| Crystal | Space group | Theory | Bulk modulus [GPa] | experiment |
|---|---|---|---|---|
| trigonal Te | P3$_1$21 | MS2 | 24 | bulk modulus 23 GPa (measurement temperature between 1 and 300 K) |
| cubic TaN | - | PBE | 332 | TaN (phase not stated): bulk modulus 288 GPa |